First-principles data

Formula  Space group  Case  Method  Calculated direct band gap [eV]  experimental value
zinc-blende InP  F-43m  -  GW (G0W0@PBEsol)  1.153  band gap = 1.3 eV (p-type)
AlP  F-43m  at the lattice parameters of AlAs  GW (G0W0@PBE)  3.130  unstrained AlP (zincblende, F-43m): smallest direct gap = 3.63 eV (4 K, optical)